{"formula": "Nb2AlB6", "sg": "P6/mmm", "xc": "r2SCAN", "ΔE_f [eV/atom]": -0.5}
{"formula": "RbBaMnO4", "sg": "Pnma", "xc": "r2SCAN+U", "elastic shear modulus [GPa]": 25, "tensile modulus [GPa]": 64}
{"formula": "Ca5Te4S", "sg": "Immm", "xc": "derived from diffusion Monte Carlo on cohesion (with LDA's fixed nodes) and from the RPA on formation and cohesion (on r2SCAN's orbitals)", "RPA underestimation of the cohesive energy [eV/atom]": 0.27}
{"formula": "ZrVF6", "sg": "Fm-3m", "xc": "PET-OMat corrected by r2SCAN", "spread in axial thermal expansivity (largest minus smallest) from 300 to 800 K, by molecular dynamics with an interatomic potential corrected by density functional theory [ppm/K]": 0.0}
{"formula": "Si2BP", "sg": "Cc", "xc": "r2SCAN+rVV10", "average volume per atom [Å3/atom]": 15}
{"formula": "KZnP", "sg": "P63/mmc", "xc": "derived from our DFT code (r2SCAN) and from AFQMC on cohesion (with the RPA's size correction)", "cohesive energy density (CED) by auxiliary-field QMC [eV/Å³]": 0.1016}
{"formula": "Zr6FeGa2", "sg": "P-62m", "xc": "r2SCAN", "ρ [g cm⁻³]": 6.88, "ΔE vs. competing phases [meV/atom]": 40, "E_coh [eV/atom]": 5.29, "total DOS at the Fermi energy [per eV per atom]": 0.94}
{"formula": "Y3Ni6In2", "sg": "Im-3m", "xc": "PBEsol+DMFT at 600 K with a fixed double counting", "magnetic-ion contribution to the states at the poorer edge of the DMFT gap (0 if there is no gap or a wide band sets it) [%]": 0.00}
{"formula": "HfFe", "sg": "Pm-3m", "xc": "r2SCAN", "average volume per atom [Å3/atom]": 15}
{"formula": "FeCoSi", "sg": "Pnma", "xc": "PBEsol", "ΔE_f [eV/atom]": -0.5}
{"formula": "half-Heusler ScPtBi", "xc": "r2SCAN", "compression modulus [GPa]": 110}
{"formula": "Li2SiO3", "sg": "Cmc21", "xc": "derived from diffusion Monte Carlo on cohesion (with LDA's fixed nodes) and from the RPA on formation and cohesion (on r2SCAN's orbitals)", "RPA underestimation of the cohesive energy [eV/atom]": 0.23}
{"formula": "VW3", "sg": "Fm-3m", "xc": "r2SCAN", "net magnetic moment μ [Bohr magnetons per atom]": 0.0}
{"formula": "Cu5V2O10", "sg": "P-1", "xc": "r2SCAN+U", "ΔE_f [eV/atom]": -1.4}
{"formula": "Rb2V3O8", "sg": "P4bm", "xc": "r2SCAN+U", "average volume per atom [Å3/atom]": 17}
{"formula": "orthorhombic WB", "case": "(010) facet", "xc": "r2SCAN", "workfunction [eV]": 4.6}
{"formula": "FeAlSi2", "sg": "Cmcm", "xc": "r2SCAN", "average volume per atom [Å3/atom]": 13}
{"formula": "Ta2GaC MAX phase", "sg": "P63/mmc", "xc": "r2SCAN", "calculated band gap [eV]": 0.0}
{"formula": "Y3VO6", "sg": "Ia-3", "xc": "r2SCAN+U", "ρ [g cm⁻³]": 5.00, "ΔE vs. competing phases [meV/atom]": 96}
{"formula": "Bi6O8S", "sg": "R-3", "xc": "r2SCAN", "ΔE_f [eV/atom]": -1.2}
{"formula": "RbGe3As3", "sg": "Pnma", "xc": "r2SCAN", "ρ [g cm⁻³]": 4.52, "ΔE vs. competing phases [meV/atom]": -9, "E_coh [eV/atom]": 3.26}
{"formula": "Y3CS2", "sg": "Immm", "xc": "derived from VASP (r2SCAN) and from the RPA on formation and cohesion (on r2SCAN's orbitals)", "absolute difference between the RPA and DFT formation energies [eV/atom]": 0.013}
{"formula": "Ti3Cu2O", "sg": "P4132", "xc": "r2SCAN", "remark": "the magnetic order is undecided", "maximum atomic magnetic moment μ_max [Bohr magnetons]": 0.43, "saturation magnetization [T]": 0.00, "magnitude of the spin polarisation of the Fermi-level density of states [%]": 0.00, "ferromagnetic stabilization energy relative to the lowest competing magnetic order [meV per magnetic atom]": -4}
{"formula": "Rb2SnTe5", "sg": "I4/mcm", "xc": "G0W0 with the Wannier-Mott model (from r2SCAN)", "remark": "with the binding by the Wannier-Mott model", "calculated G0W0+BSE optical gap [eV]": 1.18, "lowest zero-momentum exciton energy E_X (G0W0/BSE) [eV]": 1.18}